DFT results

Within PBEsol (partly with r2SCAN force constants) + T-matrix, W_C in 4H-carborundum (P6_3mc, no. 186) (4H polytype, C(h) site, neutral, W relaxed off-site into an interstitial-vacancy-like configuration) (remark: not checked against measurements; from a small supercell, whose images affect the defect strongly) is found to have a resonant frequency of phonon–defect scattering of 3.5 THz. Within r2SCAN + T-matrix, Si on C's site in C (Fd-3m) (neutral) (remark: not checked against measurements) is found to have a resonant frequency of phonon–defect scattering of 14 THz. Within PBEsol (partly with r2SCAN force constants) + T-matrix, Ge_In in indium monoarsenide (in the q = +1 charge state) (remark: not checked against measurements; the defect's scattering is probably a little low; a weak resonance can come from the cell's size; the host's gap nearly or wholly closes in this functional) is found to have a resonant frequency of phonon–defect scattering of 2.2 THz. I_As in gallium monoarsenide (in the q = +2 charge state) was studied in PBEsol (partly with r2SCAN force constants) + T-matrix (remark: not checked against measurements; the defect's scattering is probably a little low; a weak resonance can come from the cell's size), where its resonant frequency of phonon–defect scattering equals 3.4 THz. Within r2SCAN + T-matrix, Pt on Ga's site in wurtzite GaN (P63mc) (neutral, 3 unpaired electrons) (remark: not checked against measurements; leaves out scattering by the defect's spin or reorientation) is found to have a resonant frequency of phonon–defect scattering of 2.1 THz. Co_B in zinc-blende boron monophosphide (F-43m, no. 216) (net charge: +1, unpaired electrons: 1) was studied in PBEsol (partly with r2SCAN force constants) + T-matrix (remark: not checked against measurements; leaves out scattering by the defect's spin or reorientation; rough, as its spin state depends on the k-points), where its resonant frequency of phonon–defect scattering equals 2.9 THz. Ti_i in elemental silicon (charge state +1, 3 unpaired electrons) was studied in HSE06 (partly with r2SCAN force constants) + T-matrix (remark: not checked against measurements; leaves out scattering by the defect's spin or reorientation), where its resonant frequency of phonon–defect scattering equals 7.2 THz. Within HSE06 (partly with r2SCAN force constants) + T-matrix, Au_Al in aluminium nitride (charge state +1, 3 unpaired electrons) (remark: not checked against measurements; the defect's scattering is probably a little low; a weak resonance can come from the cell's size; leaves out scattering by the defect's spin or reorientation; from a small supercell, whose images affect the defect strongly) is found to have a resonant frequency of phonon–defect scattering of 2.5 THz. Cu on B's site in BN (F-43m) (charge -2) was studied in r2SCAN + T-matrix (remark: not checked against measurements; the defect's scattering is probably a little low; a weak resonance can come from the cell's size), where its resonant frequency of phonon–defect scattering equals 6.4 THz.